r2SCAN+rVV10 gives Hf0.5Zr0.5O2 with the monoclinic P21/c structure and dual cation substitution by In (3.12%) and Ta (3.12%) (no applied stress, one SQS realization with cell contents Hf15Zr15InTaO64) a theoretical density of 8.051 g/cm^3 and an effective polar phonon frequency ω_eff of 346 cm-1. PBEsol predicts that random substitution of nitrogen by carbon in HfN (Fm-3m) (12% of N sites, equivalent to 5.8 per 100 total lattice sites) has a calculated density of 14.0 g/cm^3 and a relative volume difference from the pristine crystal with the same number of sites (uncertain by 0.5 percentage points or more) of 1.0 %. r2SCAN+rVV10 gives Er-doped polar orthorhombic Hf0.5Zr0.5O2 (Pca2₁) with Er on 6.25% of cation sites and charge-compensating vacancies on 1.56% of O sites (film orientation (111), 0% biaxial strain, Hf15Zr15Er2O63 simulation cell, one quasi-random structure) a theoretical density of 8.259 g/cm^3 and an effective polar phonon frequency ω_eff of 303 cm-1. PBEsol gives randomly located hydrogen interstitial defects (H_i) in Cu (Fm-3m) (N_defects/N_sites = 5.8/100) a calculated density of 9.20 g/cm^3 and a relative volume difference from the pristine crystal with the same number of sites (uncertain by 0.5 percentage points or more) of 1.9 %. rev-vdW-DF2 predicts that solid In2I6 (molecular crystal, space group P21/c, 2 formula units per primitive cell, hypothetical packing copied from the Ga analogue) (remark: the real compound may be bridged, and far less volatile) has a crystal density of 4.798 g/cm^3, a unique-axis lattice constant of 6.026 Å and a wavenumber of the lowest-lying optical phonon at the Brillouin zone center of 20 cm-1. r2SCAN+rVV10 gives wurtzite AlN with In on 12.5% of the cation sites and La on 12.5% of the cation sites (stress-free, one quasi-random Al36In6La6N48 cell) a theoretical density of 4.562 g/cm^3, an effective IR-active phonon frequency for E ⊥ c of 525 cm-1 and an effective polar phonon frequency along the c axis of 471 cm-1. r2SCAN+rVV10 gives ZrO2 (polar orthorhombic, Pca2_1) with Sc on 6.25% of cation sites and O-site vacancies of which 1.56% of O sites are compensating and 1.56% uncompensated (no applied stress, one SQS realization with cell contents Zr30Sc2O62) a theoretical density of 5.862 g/cm^3 and an effective polar phonon frequency ω_eff of 304 cm-1. r2SCAN+rVV10 gives monoclinic (P21/c) Hf0.5Zr0.5O2 with Al on 3.12% of the cation sites and Ta on 3.12% of the cation sites (stress-free, one quasi-random Hf15Zr15AlTaO64 cell) a theoretical density of 7.964 g/cm^3 and an effective polar phonon frequency ω_eff of 346 cm-1. r2SCAN+rVV10 gives ZrO2 with the monoclinic P21/c structure and dual cation substitution by Y (12.5%) and W (6.25%) (no applied stress, one SQS realization with cell contents Zr26Y4W2O64) a theoretical density of 6.051 g/cm^3 and an effective polar phonon frequency ω_eff of 335 cm-1. r2SCAN+rVV10 predicts that wurtzite AlN with Sc on 27.1% of the cation sites (stress-free, one quasi-random Al35Sc13N48 cell) has a theoretical density of 3.369 g/cm^3, an effective IR-active phonon frequency for E ⊥ c of 624 cm-1 and an effective polar phonon frequency along the c axis of 516 cm-1. r2SCAN+rVV10 predicts that monoclinic (P21/c) ZrO2 with Lu on 6.25% of the cation sites and compensating vacancies on 1.56% of the O sites (clamped to the polar phase's (111) plane at +2% biaxial strain, in its own lowest orientation, one quasi-random Zr30Lu2O63 cell) has a theoretical density of 6.219 g/cm^3 and an effective polar phonon frequency ω_eff of 337 cm-1. r2SCAN+rVV10 predicts that wurtzite AlN co-doped with 4.17% C and 4.17% O on the anion sublattice (σ = 0, Al48C2N44O2 supercell) has a theoretical density of 3.262 g/cm^3, an effective IR-active phonon frequency for E ⊥ c of 666 cm-1 and an effective polar phonon frequency along the c axis of 601 cm-1. r2SCAN+rVV10 predicts that Ga-doped polar orthorhombic Hf0.5Zr0.5O2 (Pca2₁) with Ga on 6.25% of cation sites and charge-compensating vacancies on 1.56% of O sites (film orientation (111), -1% biaxial strain, Hf15Zr15Ga2O63 simulation cell, one quasi-random structure) has a theoretical density of 8.170 g/cm^3 and an effective polar phonon frequency ω_eff of 289 cm-1. PBEsol gives randomly located carbon interstitial defects (C_i) in NiSi (Pnma) (6.2 for every 100 sites of the host lattice, starting from the site picked by a density functional theory search) (remark: the interstitials may not be on their most stable site; a cell changed shape, which a film might not allow; not fully relaxed) a calculated density of 5.94 g/cm^3 and a relative volume difference from the pristine crystal with the same number of sites (uncertain by 0.5 percentage points or more) of 4.3 %. r2SCAN+rVV10 gives Ca-doped monoclinic ZrO2 (P21/c) with Ca on 3.12% of cation sites and charge-compensating vacancies on 1.56% of O sites (polar-phase (111) in-plane lattice, ε∥ = +3%, this phase in its lowest-energy epitaxial orientation, single quasirandom Zr31CaO63 supercell) a theoretical density of 5.819 g/cm^3 and an effective polar phonon frequency ω_eff of 333 cm-1. rev-vdW-DF2 gives solid-state MoOF4 (polymeric chains, space group P21/c, 8 formula units in the primitive cell) a crystal density of 3.412 g/cm^3, a unique-axis lattice constant of 17.022 Å and a wavenumber of the lowest-lying optical phonon at the Brillouin zone center of 19 cm-1. r2SCAN+rVV10 predicts that Hf0.5Zr0.5O2 (monoclinic, P21/c) (polar-phase (001) in-plane lattice, ε∥ = -2%, this phase in its lowest-energy epitaxial orientation, single quasirandom Hf16Zr16O64 supercell) has a theoretical density of 8.237 g/cm^3 and an effective polar phonon frequency ω_eff of 367 cm-1. r2SCAN+rVV10 gives wurtzite-structure GaN ((0001) film, -1% epitaxial strain) a theoretical density of 6.244 g/cm^3, an effective IR-active phonon frequency for E ⊥ c of 572 cm-1 and an effective polar phonon frequency along the c axis of 545 cm-1. PBEsol predicts that antisite disorder in Os2Al3 (I4/mmm) (long-range order parameter 0.00, where 1 is ordered and 0 random, begun with parallel moments) (remark: the lattice partly rebuilt itself on relaxing; a cell changed shape, which a film might not allow) has a calculated density of 10.6 g/cm^3 and a relative volume difference from the pristine crystal with the same number of sites (uncertain by 0.5 percentage points or more) of 5.7 %. r2SCAN+rVV10 gives tetragonal P42/nmc ZrO2 with Si substituting 6.25% of the cations (polar-phase (111) in-plane lattice, ε∥ = +3%, this phase in its lowest-energy epitaxial orientation, single quasirandom Zr30Si2O64 supercell) (remark: the tetragonal cell is distorted, and is tetragonal only on average) a theoretical density of 5.751 g/cm^3 and an effective polar phonon frequency ω_eff of 273 cm-1. r2SCAN+rVV10 gives Gd-doped polar orthorhombic Hf0.5Zr0.5O2 (Pca2₁) with Gd on 12.5% of cation sites and charge-compensating vacancies on 3.12% of O sites (no applied stress, one SQS realization with cell contents Hf14Zr14Gd4O62) a theoretical density of 8.139 g/cm^3 and an effective polar phonon frequency ω_eff of 286 cm-1. r2SCAN+rVV10 gives Sc-doped polar orthorhombic HfO2 (Pca2₁) with Sc on 6.25% of cation sites and charge-compensating vacancies on 1.56% of O sites (film orientation (001), +3% biaxial strain, Hf30Sc2O63 simulation cell, one quasi-random structure) a theoretical density of 9.679 g/cm^3 and an effective polar phonon frequency ω_eff of 273 cm-1. PBEsol predicts that randomly placed Ir atoms on Al sites in IrAl (Pm-3m) (6.1 per 100 lattice sites, or 12% of the Al sites) (remark: a cell changed shape, which a film might not allow) has a calculated density of 14.6 g/cm^3 and a relative volume difference from the pristine crystal with the same number of sites (uncertain by 0.5 percentage points or more) of 1.7 %. r2SCAN+rVV10 predicts that ZrO2 with the monoclinic P21/c structure and dual cation substitution by Y (6.25%) and Nb (6.25%) (polar-phase (001) in-plane lattice, ε∥ = 0%, this phase in its lowest-energy epitaxial orientation, single quasirandom Zr28Y2Nb2O64 supercell) has a theoretical density of 5.864 g/cm^3 and an effective polar phonon frequency ω_eff of 342 cm-1.